Computed values

According to GGA-PBE, a sheet of PbSnS2 has a hole mass (harmonic mean over directions) of 0.374 m_e.

According to r²SCAN, Ni3Co3Fe2 [No. 115] (+2.25% equibiaxial strain in (001)) has a net magnetic moment of 1.61 μB per atom.

According to EAM (force field), Fe2CoPt [Cmcm] has a shear modulus (Hill average) of 82.94 GPa, a Young's modulus (Hill average) of 223.2 GPa, a Poisson's ratio (Hill average) of 0.346, a longitudinal speed of sound in a polycrystal of 5.184 km/s, a transverse speed of sound in a polycrystal of 2.518 km/s and an elastic Debye temperature of 372.1 K.

According to PBEsol+D3(BJ), ordered ZnS0.5Se0.5 [No. 156] has a volume of 20.7 Å³ per atom.

According to GGA-PBE, CuCo2La3Tm12 [No. 189] has a formation energy of -0.05 eV per atom.

At the r²SCAN level, Ir5Ru [No. 12] (-3.6% strain applied along the [001] axis) shows a longest distance from Ru to its first shell of neighbours of 2.750 Å and a mean transverse strain of 0.876 %.

At the r²SCAN level, HfZrNbN3 [Imm2] (-0.8% biaxial strain in the (001) plane) shows a calculated band gap of 0.00 eV.

At the SevenNet-l3i5 (machine-learned potential) level, CrMoW3N5 [No. 156] shows an elastic constant C44 of 32.87 GPa, a Poisson's ratio (Hill average) of 0.401, a longitudinal speed of sound in a polycrystal of 5.975 km/s, a transverse speed of sound in a polycrystal of 2.425 km/s and an elastic Debye temperature of 378.1 K.

At the r²SCAN level, ordered Hf0.5Zr0.5O2 [No. 115] shows a volume of 11.1 Å³ per atom.

At the PBE+D3(BJ) level, ordered TaMoS3.5Se0.5 [No. 156] (+0.75% equibiaxial strain in (0001)) shows a lattice constant a of 3.267 Å, a lattice constant c of 24.14 Å, a density of 6.378 g/cm³, a mean distance to the nearest neighbour of 2.449 Å, a shortest distance from Se to its first shell of neighbours of 2.534 Å and a longest distance from Se to its first shell of neighbours of 2.534 Å.

At the AM05 level, AgAuNi2 [No. 10] shows a density of states within about 0.2 eV of the Fermi level of 1.109 states/eV per atom, a mean Fermi velocity of 2.695 10⁵ m/s, a spin polarisation near the Fermi level of -59.61 % and a largest spin moment on one atom of 0.383 μB.

According to GGA-PBEsol, HfZr2SnSe8 [I-4] has a density of 6.529 g/cm³, a mean distance to the nearest neighbour of 2.621 Å, a lattice constant a of 6.475 Å, a lattice constant c of 13.48 Å and a mean distance from the Se site to its first shell of neighbours of 2.690 Å.

According to PBE+D3(BJ), GaIn2N3 [No. 119] has a calculated band gap of 0.00 eV.

According to GGA-PBEsol, MgCd [Fd-3m] has a density of 5.452 g/cm³, a mean distance to the nearest neighbour of 3.002 Å, a lattice constant a of 6.932 Å and a mean distance from the Mg site to its 8 nearest neighbours of 3.002 Å.

At the GGA-PBE level, hcp Cd [P63/mmc] (+0.75% uniaxial strain along [11-20]) shows a lowest optical phonon at the zone centre (negative if imaginary) of 42.52 cm⁻¹.

At the BLYP level, an ultrathin sheet of ScSnSbTe4 (remark: doubtful) shows an ionization potential of 4.35 eV.

According to GGA-PBEsol, copper peroxide [No. 227] (+2% equibiaxial strain in (001), other strain components zero) has a density of states within about 0.4 eV of the Fermi level of 1.125 states/eV per atom and a largest spin moment on one atom of 0.002 μB.

According to GGA-PBE, Mo2WSi6 [No. 21] (-4.5% equibiaxial strain in (001)) has a calculated smallest direct gap of 0.513 eV.

At the GGA-PBE level, RuZrN2 [No. 166] shows a calculated band gap of 0.48 eV.

According to r²SCAN+D3(BJ), Ga2NP [No. 187] has a volume of 17.5 Å³ per atom.

At the r²SCAN level, CdGa2S4 [Fd-3m] (-2.4% uniaxial strain along [001]) shows a calculated band gap of 1.81 eV. When unstrained CdGa2S4 (defect chalcopyrite, I-4) is measured, the band gap is 3.44 eV (298 K).

At the GGA-PBEsol level, BeLa3PS4 [P-43m] (+3.6% biaxial strain in the (111) plane) shows a lattice constant a of 6.161 Å, a density of 4.166 g/cm³, a mean distance to the nearest neighbour of 2.457 Å, a shortest distance from S to its first shell of neighbours of 2.083 Å, a longest distance from S to its first shell of neighbours of 2.126 Å and a strain normal to the (111) plane of -3.052 %.

At the PET-MAD-S 1.6+D3(BJ) (machine-learned potential) level, zinc silicon nitride [No. 160] (+0.8% equibiaxial strain in (0001)) shows a lowest optical phonon at the zone centre (negative if imaginary) of 183.0 cm⁻¹.

At the r²SCAN level, Co2RuSi6 [No. 164] (+2% equibiaxial strain in (11-20), other strain components zero) (remark: doubtful) shows an energy relative to the unstrained cell of 13.73 meV/atom.